DFT results

According to r2SCAN, ZrTiNbAu intermetallic (P4mm, No. 99) has a cell volume per atom of 18.5 A^3/atom.